Computed values

Task: estimate the DFT-r2SCAN result for an O vacancy near the interface of orthorhombic Hf0.5Zr0.5O2(100) on amorphous SiO2 (2.1 Å into the amorphous SiO2 from interface 2, at a site bonded to 2 Si) (remark: one site in one model; one charge is only metastable; the same calculation in HSE06 missed its lab check).
Answer: ε(+1/0) − E_VBM (orthorhombic Hf₀.₅Zr₀.₅O₂) -0.09 eV

Task: estimate the rev-vdW-DF2 result for PF₃(ads) on tetragonal MoSi₂(112), Si termination (slab area 1.24 × 10⁻¹⁴ cm² per cell) (remark: not checked against measurements).
Answer: mean adsorption energy (per adsorbate, negative for favorable adsorption) at a surface density of 0.8 nm⁻² -0.40 eV, mean adsorption energy (per adsorbate, negative for favorable adsorption) at a surface density of 1.6 nm⁻² -0.38 eV, mean adsorption energy (per adsorbate, negative for favorable adsorption) at a surface density of 2.4 nm⁻² -0.35 eV, mean adsorption energy (per adsorbate, negative for favorable adsorption) at a surface density of 3.2 nm⁻² -0.36 eV and mean adsorption energy (per adsorbate, negative for favorable adsorption) at a surface density of 4.0 nm⁻² -0.35 eV

Task: estimate the rev-vdW-DF2 result for the band of the symmetric Si-C stretch of CH3 bonded to Si (one mode per cell) at the reacting site after the step O-H* + SiMe3(NMe2) → O-SiMe3* + HNMe2 on hydroxyl-terminated monoclinic HfO₂(1̄11) with 2.3 terminal and 2.3 bridged OH per nm² (computational cell 1.3 nm² in area) (remark: the product may have lower forms).
Answer: average length of the bonds undergoing the stretching vibration 1.877 Å

Q: What does ωB97M-V/SMD//B3LYP-D4 give for the second transition state in the aqueous cleavage of the Si-N bond of Si(NHSiH3)2F-NHSiH3 (a cluster model of silicon nitride) by HF2⁻ (3 further explicit waters, etchant at 1 mol/L, associative path; at this point: 2 H transfers)?
A: The Wiberg bond order between the central Si and the leaving N is 0.60, the IAO partial charge of the central Si is 1.82 e and the IAO charge on the leaving N is -1.06 e.

Q: What does DD-PBE0 on HSE06 geometries give for Ga on Zn's site next to a vacancy of In in InGaZnO4 (space group P2/m) (Ga and Zn ordered in rows, charge -1, spin 1/2, on the In site with 6 O at a mean 2.19 Å, about Cs symmetry, nucleus: Ga with 5 O at 1.85 to 2.17 Å, 4.63 Å from the atom with the most spin, mean of 2 alike) (remark: the isotropic part lacks core polarization)?
A: The ⁶⁹Ga isotropic hyperfine coupling is -2.77 MHz and the dipolar hyperfine coupling T(⁶⁹Ga) (A∥ = A_iso + 2T) is 0.25 MHz.

Task: estimate the HSE06-D3(BJ)//r2SCAN+rVV10 result for an inhibitor layer of acetylacetone (enol) (bound by Hacac + NH2* → C5H7O2* + NH3) on a-Si₃N₄ with an areal density of 4.3 per nm² for NH₂ and 4.3 per nm² for NH (1.16 nm² of surface per supercell) (remark: r2SCAN+rVV10 missed its lab check on layers' densities and losses; one patch of a glass that a learned potential made; the slab has a lower form; this layer may not form).
Answer: ΔE_rxn per added molecule, 0 → 0.9 nm⁻² -0.50 eV, ΔE_rxn per added molecule, 0.9 → 1.7 nm⁻² -0.34 eV, ΔE_rxn per added molecule, 1.7 → 2.6 nm⁻² -0.48 eV, ΔE_rxn per added molecule, 2.6 → 3.4 nm⁻² 0.11 eV and ΔE_rxn per added molecule, 3.4 → 4.3 nm⁻² 2.02 eV

Task: estimate the r2SCAN+rVV10 result for a C atom (in C2H6Si; bonded to 3 H and Si; one of 2 alike) of the adsorbed product of the step SiMe3* → SiMe2* + Me* (earlier: SiMe3(NMe2) dissociates at its bond to NMe2) on bare Ir(111) (coverage 0.98 per nm²) (remark: the product may have lower forms).
Answer: shortest C–H bond 1.09 Å, largest bond length d(C–H) 1.10 Å, C-Si bond distance 1.89 Å and perpendicular height above the outermost heavy atom of the adsorbate-free substrate 3.1 Å

Q: What does DFT-HSE06 give for hexagonal Pt₂Sn₃ (space group P6₃/mmc, hexagonal) (r2SCAN-relaxed structure)?
A: The mean Fermi velocity vF is 11.3 ×10⁵ m/s.

Q: What does CCSD(T)//ωB97X-D3(BJ) give for the gas-phase electron–Si₂HCl₅ collision process yielding the SiHCl₂SiCl₂⁺ fragment ion, a neutral Cl atom and 2 free electrons (parent molecule: pentachlorodisilane) (remark: not checked against measurements)?
A: The 0 K thermochemical threshold energy is 12.07 eV.

Q: What does DFT-r2SCAN give for O-vacancy defect in a-In-Ga-Zn-O of metal composition In:Ga:Zn = 5:1:3 (atomic) (168-atom cell, configuration 5, Fermi energy at the conduction band edge, ½O₂ reference) (remark: a learned potential made the glass; not checked against measurements; corrected for the glass's own relaxation)?
A: The formation energy E^f[X^q] of the lowest-energy site, q = 0 is 2.54 eV.

Q: What does DFT-r2SCAN give for an H atom (neighbours Zn at 1.94 Å (which has 4 O), In at 2.17 Å (5 O); nearest O at 2.21 and 2.25 Å) with the most spin in its sphere at interstitial H (charge 0; as H on metal; nearest metals Zn at 1.9 Å, In at 2.2 Å, Ga at 2.2 Å, Ga at 3.1 Å and Ga at 3.3 Å) in a-InGaZnO (In:Ga:Zn = 1:3:2) (remark: a learned potential made the glass; the structure isn't a minimum in HSE06; this form is never the stable one in HSE06)?
A: The s-channel spin population in the atom's projector augmented-wave sphere is 0.264 electrons.

Task: estimate the transition-state theory on r2SCAN+rVV10 result for MoCl5 adsorbed on a full inhibitor layer of benzotriazole (bound by benzotriazole → C6H5N3*; 2.0 per nm²), less one molecule per cell, on bare W(110) (1.48 nm² cell) (remark: not checked against measurements; with estimated vibrations).
Answer: kB T² d ln k_des/dT for molecular desorption at 400 °C 6.68 eV, log10 of the attempt frequency for molecular desorption in s⁻¹ at 400 °C 18.7, common logarithm of k_des in s⁻¹ for the molecularly adsorbed species leaving intact at 250 °C -45.7, common logarithm of k_des in s⁻¹ for the molecularly adsorbed species leaving intact at 400 °C -31.4 and common logarithm of k_des in s⁻¹ for the molecularly adsorbed species leaving intact at 550 °C -22.3

Q: What does r2SCAN with HSE06 band edges give for Cr substituting for Nb in B-niobium pentoxide (remark: less sure for a partly filled d or f shell; a charge may not be stable; the host's gap is unsure; this method missed its lab check)?
A: The acceptor ionization energy (0/-) is 2.24 eV, the (0/-) charge transition level below the CBM is 1.82 eV, the (-/2-) charge transition level above the VBM is 2.28 eV and the (-/2-) charge transition level below the CBM is 1.78 eV.

Q: What does r2SCAN+rVV10 give for SiMe3F adsorbed on Si(100)-(2×1), with one Cl on each dimer atom (not dissociated, surface concentration 0.85E14 cm-2)?
A: The deformation energy of the substrate is 0.00 eV, the ΔE_def of the adsorbate is 0.00 eV, the interaction energy of the strained adsorbate and surface in the distortion/interaction analysis is -0.28 eV and the nonlocal vdW term of the adsorption energy is -0.20 eV.

Task: estimate the transition-state theory on r2SCAN+rVV10 result for (cyclopentadienyl)tris(dimethylamido)hafnium adsorbed on a full inhibitor layer of trimethoxy(propyl)silane (bound by Si(nPr)(OMe)3 + H* → SiC5H13O2* + CH4O; 2.8 per nm²), less one molecule per cell, on amorphous SiO2 with 4.1 OH per nm² (1.45 nm² cell, gas at 10 Pa) (remark: not checked against measurements; one patch of a glass that a learned potential made; the adsorbed precursor has a lower state, perhaps behind a barrier; the slab has a lower form; with estimated vibrations).
Answer: log10(θ) at adsorption-desorption equilibrium for the intact molecule, 250 °C, reactions ignored -7.2

Task: estimate the r2SCAN with HSE06 band edges result for Ti in an interstitial position in MgO (magnesium oxide) (remark: a lower state may be missing; the guest may have taken a host atom's site; a further charge may be stable).
Answer: maximum stable charge state, q_max 4 e

Task: estimate the DFT-PBEsol result for layered hexagonal (held flat) Al0.75Sc0.25N with Y on 16.7% of the cation sites (clamped to the wurtzite phase's (0001) plane at 0% biaxial strain, one quasi-random Al28Sc12Y8N48 cell) (remark: not checked against measurements).
Answer: unit-cell parameter a 3.358 Å and c-axis length 4.607 Å

Q: What does r2SCAN with half a core hole give for an O atom (of a hydroxyl; neighbours Zn at 2.11 Å (which has 4 O), In at 2.26 Å (6 O), In at 2.28 Å (5 O); H at 0.977 Å; 0.98 Å from the defect) at interstitial H (charge +1; as a hydroxyl; nearest metals In at 2.6 Å, In at 2.7 Å, Zn at 2.9 Å, In at 2.9 Å and In at 3.1 Å) in a-InGaZnO (In:Ga:Zn = 3:1:1) (broadening = 1 eV, energy calibrated to expt. ZnO peak) (remark: not checked against measurements; a learned potential made the glass)?
A: The O K-edge absorption cross section at the 1st of 2 peaks is 1.13 Mb and the peak absorption cross section at the oxygen K edge (2nd peak out of 2) is 1.25 Mb.

Task: estimate the B2GP-PLYP-D3(BJ)//ωB97X-D3(BJ) result for the gas-phase dissociation GeMe3(OiPr) → GeMe2(OiPr) + CH3 (remark: not checked against measurements).
Answer: BDE(0 K) 3.36 eV

Task: estimate the scalar-relativistic r2SCAN result for the He–Rb pair (neutral atoms, isolated) (lowest-energy electronic state found).
Answer: HOMO energy at 1.3 Å -2.45 eV, HOMO energy at 1.4 Å -2.40 eV, HOMO energy at 1.5 Å -2.36 eV, HOMO energy at 1.6 Å -2.34 eV, HOMO energy at 1.8 Å -2.31 eV and HOMO energy at 2 Å -2.31 eV

Task: estimate the DFT (LDA) result for rutile TiO2 with 1 Ge for Ti in 8 formula units ((101) film clamped to the lattice of MoO2, space group P1, the ideal rutile cell's axes, single domain at 0 K and fixed strain) (remark: the same calculation in r2SCAN+rVV10 missed its lab check; the cell is polar, so this may be a frozen ferroelectric's response; undoped rutile TiO2 comes out much too soft).
Answer: directionally averaged static relative permittivity εr 136, out-of-plane static dielectric constant 106, static relative permittivity along the a axis 110, static relative permittivity along the b axis 128 and εc(0) 169

Q: What does scalar-relativistic LDA give for the Mn–I pair (neutral atoms, isolated) (lowest-energy electronic solution found, vs. two non-interacting atoms) (remark: not checked against measurements)?
A: The interaction energy at a separation of 0.7 Å is 641.6 eV, the interaction energy at a separation of 0.8 Å is 397.6 eV, the interaction energy at a separation of 0.9 Å is 254.9 eV, the interaction energy at a separation of 1 Å is 164.6 eV, the interaction energy at a separation of 1.1 Å is 104.7 eV and the interaction energy at a separation of 1.2 Å is 68.24 eV.

Q: What does transition-state theory on RPBE-D3(0) on r2SCAN+rVV10 geometries give for a single CO molecule on freestanding graphene with a pore formed by removing one six-carbon ring and substituting O for the 6 edge atoms (remark: not checked against measurements; rough, by a factor of ten or more; no tunnelling)?
A: The log10(k/s⁻¹) for crossing the permeation barrier, per pore, from the gas at 1 bar and 25 °C is 1.6 and the log10(k/s⁻¹) for crossing the permeation barrier, per pore, from the gas at 1 bar and 400 °C is 3.8.

Task: estimate the DFT-HSE06 result for Ti substituting for Be in α-beryllium oxide.
Answer: distance between Ti and its nearest neighbor O in the -1 charge state 1.97 Å, Ti off-site displacement, q = -1 0.23 Å, distance between Ti and its nearest neighbor O in the -4 charge state 1.93 Å and Ti off-site displacement, q = -4 0.46 Å

Q: What does optB88-vdW//r2SCAN+rVV10 give for the reaction [C4H10O3P]H* + Hf(NMe2)4 → [C4H10O3P]Hf(NMe2)3* + HNMe2 (Hf(NMe2)4 = tetrakis(dimethylamido)hafnium) at a full inhibitor layer of butylphosphonic acid (bound by BuPO3H2 + OH* → PC4H10O3* + H2O; 4.5 per nm²) on hydroxylated m-ZrO₂(1̄11) surface (4.5 bridging OH/nm²) (1.33 nm² of surface per supercell) (remark: not checked against measurements; a product has no bond to the surface, and might desorb; other bonds change too; the reference layer relaxed to a lower form)?
A: The energy change of reaction from isolated reactants to adsorbed products is -1.89 eV.

Task: estimate the HSE06 on r2SCAN geometries result for an O atom (bonded to 1 Ga and 3 Zn; 2.88 Å from the defect) at an O vacancy holding one H (charge -1; as H on metal; the missing O was bonded to 2 Ga and 2 Zn; nearest metals Ga at 1.5 Å, Ga at 1.6 Å, Zn at 1.9 Å, Zn at 2.4 Å and Zn at 2.9 Å) in amorphous Ga-Zn oxide (Ga:Zn = 1:1) (remark: such values missed their lab check; a learned potential made the glass; metals trap two of the electrons, and in HSE06 such forms are almost never as stable as charge +1).
Answer: ¹⁷O C_Q 3.94 MHz

Q: What does rev-vdW-DF2//r2SCAN+rVV10 give for CoCp(CO)2 adsorbed on bare AlN(10-10) (not dissociated, surface concentration 1.08E14 cm-2) (remark: not checked against measurements)?
A: The adsorption energy E_ads (negative = exothermic) is -3.19 eV.

Task: estimate the DFT-HSE06 result for an O-vacancy center (2 adjacent O exchanged for 2 N) near the interface in model 2 of the all-amorphous SiO₂-on-InGaZnO₄ heterostructure (d_int = 1.3 Å (in a-InGaZnO₄, from interface #2)) (remark: one site in one model; the defect moves or rebonds away from this site).
Answer: net magnetic moment (spin only) in charge state +3 1 Bohr magnetons and maximum on-site spin moment from Hirshfeld partitioning, on N, charge state +3 0.46 Bohr magnetons

Q: What does LAK + defect scattering theory give for substitutional Ar in hexagonal Ru (ruthenium) (space group P6₃/mmc, hexagonal)?
A: The Δρ0,avg/c in the dilute limit is 11.5 μΩ cm per at.%.

Q: What does rev-vdW-DF2 give for the CH₃CH(CH₃)NC(CH₃)NC(CH₂)CH₃ adsorbate on the Co/Si-terminated CoSi(100) facet?
A: The nearest surface Co distance from adsorbate C is 2.07 Å, the nearest surface Si distance from adsorbate N is 1.78 Å, the nearest surface Co distance from adsorbate N is 1.95 Å, the maximum C-C bond length within the adsorbate is 1.53 Å and the longest intra-adsorbate C-N bond length is 1.49 Å.

Task: estimate the DFT-r2SCAN result for Pca2_1 ZrO₂:Y with 6.25% Y on the cation sublattice and 1.56% compensating plus 3.12% uncompensated V_O on the O sublattice (zero pressure, one Zr₃₀Y₂O₆₁ SQS) (remark: not checked against measurements).
Answer: one third of the trace of the static dielectric tensor at fixed strain 26.5, mean optical dielectric constant 5.36, static k value along the long a-axis at fixed strain 22.2, static relative permittivity εr along the b axis at constant strain 27.7 and ε33^S (static, polar axis c) 29.5

Task: estimate the rev-vdW-DF2//r2SCAN+rVV10 result for trimethoxy(phenyl)silane adsorbed on bare TiN(100) surface (1.16 nm² of surface per supercell) (remark: not checked against measurements; crowded by its periodic images).
Answer: molecular adsorption energy (negative if bound) -2.04 eV